Computed values

At the RPBE//rev-vdW-DF2 level, the reaction Al(acac)(CH3)2* → Al(CH3)2* + acac* on Mo(111) (acac: acetylacetonate) (remark: this method puts whole depositions too far uphill) shows a reaction energy with each species adsorbed separately of -0.31 eV.
At the r2SCAN+rVV10//rev-vdW-DF2 level, scission of surface-bound Ru(PF2)2(PF3) into surface-bound Ru(PF2)2 and PF3 on Ru(0001) (remark: this method puts whole depositions too far uphill; a ligand is bound by another atom than usual) shows a reaction energy with each species adsorbed separately of 0.17 eV.